Calculated properties

tricalcium aluminate (R3)
functional: DFT-HSE06
formation energy: -3.06 eV/atom
experiment: Ca3Al2O6 (Pa-3): formation enthalpy = -3556.4 kJ/mol (298 K)

Y8C3O2 (C2/m)
functional: DFT (LDA)
volume: 18.6 Å³/atom

Ag₂ZnIn₂S₅ (Cm)
functional: r²SCAN+rVV10
density: 4.82 g/cm³
energy above competing phases: 19 meV/atom
cohesive energy: 3.49 eV/atom

Y₃InS₆ (Cmc2₁)
functional: r²SCAN+rVV10
bulk modulus: 70 GPa

MoCd₇Sn₈Sb₈As₈ (P1)
functional: r²SCANh
volume: 30.9 Å³/atom

GeMoO₄ (I4₁md)
functional: r²SCAN+U
free energy of adsorbed OH: -0.08 eV
overpotential of oxygen evolution: 1.86 V
free energy of the step from OH to O: 0.28 eV
distance from 1.6 eV of the free energy of the step from OH to O: 1.32 eV

L21 YPd₂Sn(111)
functional: DFT-PBEsol
work function: 4.48 eV

CaInI3 (Cmcm)
functional: DFT-r2SCAN
magnetic moment: 0.00 μB/atom